First-principles data

1. BiAuF6 (P41212): r2SCAN electron density of states mass 17 m_e, effective density of conduction states at 300 K 1.7e+21 per cm³, distance to the next conduction band 0.00 eV, hole mass 0.87 m_e, hole density of states mass 1.1 m_e, effective density of valence states at 300 K 2.9e+19 per cm³
2. silver magnesium manganese oxide Ag2MgMn2O6 (R-3): r2SCAN+U electron density of states mass 3.4 m_e, effective density of conduction states at 300 K 1.6e+20 per cm³, distance to the next conduction band of its spin 0.60 eV, distance to the conduction bottom of the other spin 0.78 eV, hole mass 2.3 m_e, hole density of states mass 5.1 m_e
3. Cd3Zn3(BO3)4 (R3): r2SCAN electron density of states mass 0.40 m_e, effective density of conduction states at 300 K 6.4e+18 per cm³, distance to the next conduction band 3.22 eV, hole mass 2.3 m_e, hole density of states mass 2.6 m_e, effective density of valence states at 300 K 1.1e+20 per cm³
4. AlPSe4 (P-42c): r2SCAN+rVV10 electron density of states mass 0.86 m_e, effective density of conduction states at 300 K 2e+19 per cm³, distance to the next conduction band 0.74 eV, hole mass 1.1 m_e, hole density of states mass 0.95 m_e, effective density of valence states at 300 K 2.3e+19 per cm³
5. RbK2GdNb2O8 (P-3m1): r2SCAN electron density of states mass 1.1 m_e, effective density of conduction states at 300 K 3e+19 per cm³, distance to the next conduction band of its spin 0.00 eV, distance to the conduction bottom of the other spin 0.21 eV, hole mass 5.9 m_e, hole density of states mass 14 m_e
6. Ag3IBr2 (Imm2): r2SCAN+rVV10 electron density of states mass 0.22 m_e, effective density of conduction states at 300 K 2.6e+18 per cm³, distance to the next conduction band 3.03 eV, hole mass 1.2 m_e, hole density of states mass 2.2 m_e, effective density of valence states at 300 K 8.3e+19 per cm³
7. calcium zinc titanium oxide CaZn2Ti8O19 (P1): r2SCAN electron density of states mass 9.5 m_e, effective density of conduction states at 300 K 7.3e+20 per cm³, distance to the next conduction band 0.01 eV, hole mass 17 m_e, hole density of states mass 10 m_e, effective density of valence states at 300 K 8.5e+20 per cm³
8. KHC3O2 (P21/c): r2SCAN electron density of states mass 13 m_e, effective density of conduction states at 300 K 1.1e+21 per cm³, distance to the next conduction band 0.00 eV, hole mass 30 m_e, hole density of states mass 22 m_e, effective density of valence states at 300 K 2.6e+21 per cm³
9. Sn3Se2S2 (C2/m): r2SCAN+rVV10 electron density of states mass 0.58 m_e, effective density of conduction states at 300 K 1.1e+19 per cm³, distance to the next conduction band 2.16 eV, hole mass 0.99 m_e, hole density of states mass 1.6 m_e, effective density of valence states at 300 K 5e+19 per cm³
10. bismuth cadmium technetium oxide Bi2CdTcO6 (R3): r2SCAN electron density of states mass 0.86 m_e, effective density of conduction states at 300 K 2e+19 per cm³, distance to the next conduction band of its spin 0.03 eV, hole mass 5.1 m_e, hole density of states mass 5.0 m_e, effective density of valence states at 300 K 2.8e+20 per cm³
11. KCN4HO5 (Cc): r2SCAN electron density of states mass 7.5 m_e, effective density of conduction states at 300 K 5.2e+20 per cm³, distance to the next conduction band 0.00 eV, hole mass 10 m_e, hole density of states mass 10 m_e, effective density of valence states at 300 K 8.3e+20 per cm³
12. Cs3AsSe4 (Pnma): r2SCAN+rVV10 electron density of states mass 1.2 m_e, effective density of conduction states at 300 K 3.3e+19 per cm³, distance to the next conduction band 0.00 eV, hole mass 6.9 m_e, hole density of states mass 6.4 m_e, effective density of valence states at 300 K 4.1e+20 per cm³
13. CrTi3(PO4)6 (R3): r2SCAN electron density of states mass 10 m_e, effective density of conduction states at 300 K 8.5e+20 per cm³, distance to the next conduction band 0.01 eV, hole mass 8.4 m_e, hole density of states mass 15 m_e, effective density of valence states at 300 K 1.5e+21 per cm³
14. Cs2AgCuF6 (I4/mmm): r2SCAN electron density of states mass 6.2 m_e, effective density of conduction states at 300 K 3.8e+20 per cm³, distance to the next conduction band of its spin 0.06 eV, hole mass 1.4 m_e, hole density of states mass 2.8 m_e, effective density of valence states at 300 K 1.2e+20 per cm³
15. cesium iron scandium telluride CsFeScTe3 (P21/m): r2SCAN+rVV10 electron density of states mass 5.7 m_e, effective density of conduction states at 300 K 3.4e+20 per cm³, distance to the next conduction band of its spin 0.00 eV, hole mass 0.59 m_e, hole density of states mass 1.2 m_e, effective density of valence states at 300 K 3.1e+19 per cm³
16. Li2(BH4)(NH2) (R-3): r2SCAN electron density of states mass 0.80 m_e, effective density of conduction states at 300 K 1.8e+19 per cm³, distance to the next conduction band 1.13 eV, hole mass 27 m_e, hole density of states mass 23 m_e, effective density of valence states at 300 K 2.8e+21 per cm³
17. C14H9CuN6S (Ama2): r2SCAN+rVV10 electron density of states mass 2.8 m_e, effective density of conduction states at 300 K 1.2e+20 per cm³, distance to the next conduction band 0.00 eV, hole mass 2.1 m_e, hole density of states mass 3.6 m_e, effective density of valence states at 300 K 1.7e+20 per cm³
18. lithium barium silicide LiBa2Si3 (Fddd): r2SCAN electron density of states mass 1.7 m_e, effective density of conduction states at 300 K 5.8e+19 per cm³, distance to the next conduction band 0.00 eV, hole mass 2.1 m_e, hole density of states mass 2.3 m_e, effective density of valence states at 300 K 8.9e+19 per cm³
19. Ce2NpHfN6 (P21/c): r2SCAN electron density of states mass 20 m_e, effective density of conduction states at 300 K 2.2e+21 per cm³, distance to the next conduction band of its spin 0.00 eV, hole density of states mass 25 m_e, effective density of valence states at 300 K 3.1e+21 per cm³, distance to the next valence band of its spin 0.00 eV
20. Na2SbAsTe4 (P2/m): r2SCAN+rVV10 electron density of states mass 0.20 m_e, effective density of conduction states at 300 K 2.2e+18 per cm³, distance to the next conduction band 0.60 eV, hole mass 0.63 m_e, hole density of states mass 1.6 m_e, effective density of valence states at 300 K 5.1e+19 per cm³
21. Sc2IrO6 (P42/mnm): r2SCAN electron density of states mass 2.1 m_e, effective density of conduction states at 300 K 7.9e+19 per cm³, distance to the next conduction band of its spin 0.05 eV, hole mass 1.5 m_e, hole density of states mass 1.6 m_e, effective density of valence states at 300 K 5e+19 per cm³
22. Na2TcF6 (P-3m1): r2SCAN electron density of states mass 21 m_e, effective density of conduction states at 300 K 2.4e+21 per cm³, distance to the next conduction band of its spin 0.00 eV, hole mass 9.5 m_e, hole density of states mass 17 m_e, effective density of valence states at 300 K 1.8e+21 per cm³
23. Tl2MgGeCl6 (R-3): r2SCAN+rVV10 electron density of states mass 1.4 m_e, effective density of conduction states at 300 K 4.1e+19 per cm³, distance to the next conduction band 0.66 eV, hole mass 3.1 m_e, hole density of states mass 9.4 m_e, effective density of valence states at 300 K 7.3e+20 per cm³
24. C15H11BrF3NO2S (P21): r2SCAN+rVV10 electron density of states mass 4.6 m_e, effective density of conduction states at 300 K 2.5e+20 per cm³, distance to the next conduction band 0.00 eV, hole density of states mass 20 m_e, effective density of valence states at 300 K 2.3e+21 per cm³, distance to the next valence band 0.00 eV
25. C18H15ClN4O2 (P-1): r2SCAN+rVV10 electron density of states mass 3.4 m_e, effective density of conduction states at 300 K 1.6e+20 per cm³, distance to the next conduction band 0.01 eV, hole mass 15 m_e, hole density of states mass 9.7 m_e, effective density of valence states at 300 K 7.5e+20 per cm³
26. LiTl2Cr3F12 (C2): r2SCAN+U electron density of states mass 8.5 m_e, effective density of conduction states at 300 K 6.2e+20 per cm³, distance to the next conduction band of its spin 0.15 eV, hole mass 43 m_e, hole density of states mass 17 m_e, effective density of valence states at 300 K 1.7e+21 per cm³
27. Ag3PSe4 (Pmn21): r2SCAN electron density of states mass 0.19 m_e, effective density of conduction states at 300 K 2.1e+18 per cm³, distance to the next conduction band 0.70 eV, hole mass 1.1 m_e, hole density of states mass 2.6 m_e, effective density of valence states at 300 K 1.1e+20 per cm³
28. silver niobium fluoride AgNb2F11 (Ibam): r2SCAN electron density of states mass 9.7 m_e, effective density of conduction states at 300 K 7.6e+20 per cm³, distance to the next conduction band 0.00 eV, hole mass 24 m_e, hole density of states mass 14 m_e, effective density of valence states at 300 K 1.3e+21 per cm³
29. CsCOF3 (P21/c): r2SCAN electron density of states mass 0.55 m_e, effective density of conduction states at 300 K 1e+19 per cm³, distance to the next conduction band 1.04 eV, hole mass 45 m_e, hole density of states mass 29 m_e, effective density of valence states at 300 K 4e+21 per cm³
30. sodium lithium antimonide Na2LiSb (P63/mmc): r2SCAN+rVV10 electron density of states mass 0.20 m_e, effective density of conduction states at 300 K 2.2e+18 per cm³, distance to the next conduction band 1.89 eV, hole mass 0.94 m_e, hole density of states mass 2.7 m_e, effective density of valence states at 300 K 1.1e+20 per cm³
31. SrCuSbOSe2 (P21/m): r2SCAN electron density of states mass 1.3 m_e, effective density of conduction states at 300 K 3.6e+19 per cm³, distance to the next conduction band 0.30 eV, hole mass 2.5 m_e, hole density of states mass 4.2 m_e, effective density of valence states at 300 K 2.1e+20 per cm³
32. rubidium erbium thulium telluride Rb3ErTm2Te6 (C2/m): r2SCAN+rVV10 electron density of states mass 1.3 m_e, effective density of conduction states at 300 K 3.8e+19 per cm³, distance to the next conduction band 0.30 eV, hole mass 0.51 m_e, hole density of states mass 1.1 m_e, effective density of valence states at 300 K 2.7e+19 per cm³